Within DFT-r2SCAN, the boron-containing Σ = 3 (112)[1-10] symmetrical tilt boundary in face-centred cubic Cu (interstitial, 3.19 solute atoms/nm²) (remark: the solute changed the boundary's structure) is found to have a min. B-Cu interatomic distance, d_min of 2.03 Å, a Bader charge q_B of the B impurity of -0.33 e and an additional expansion perpendicular to the boundary plane vs. the clean boundary of 0.25 Å.